Simulation summary

Crystal & Space group & Functional & Result \\
\hline
AuCuCoSn & Ama2, No. 40 & DFT-PBEsol & density of states within about 0.2 eV of the Fermi level 0.701 states/eV per atom; spin polarisation near the Fermi level -36.49 %; largest spin moment on one atom 0.999 μB \\
PtNi$_3$Ge$_2$ & P4mm, No. 99 & DFT (LDA) & density of states within about 0.2 eV of the Fermi level 0.220 states/eV per atom \\
Nb$_2$MoRu & P4/mmm, No. 123 & DFT-r2SCAN & density of states within about 0.2 eV of the Fermi level 0.418 states/eV per atom; shear modulus (Hill average) 98.95 GPa; Young's modulus (Hill average) 260.8 GPa; elastic constant C11 423.0 GPa; elastic constant C12 155.7 GPa; elastic constant C13 139.7 GPa \\
Ti$_4$MoPt$_3$ & P4/mmm, No. 123 & TM & density of states within about 0.2 eV of the Fermi level 1.059 states/eV per atom \\